DFT results

Task: estimate the PBE+D3(BJ) result for K3Cl2Br (space group #164).
Answer: hole eff. mass (directional harmonic avg.) 1.299 m₀

Task: estimate the DFT-LDA result for SnSi4C5 (space group I-4m2) (-1.5% biaxial strain in the (100) plane) (remark: doubtful).
Answer: hole eff. mass (directional harmonic avg.) 0.559 m₀

Task: estimate the PW91 result for GeSi2O6 (space group C222) (remark: doubtful).
Answer: hole eff. mass (directional harmonic avg.) 2.901 m₀

Task: estimate the DFT-LDA result for Al2TeSe (space group #8).
Answer: hole eff. mass (directional harmonic avg.) 0.366 m₀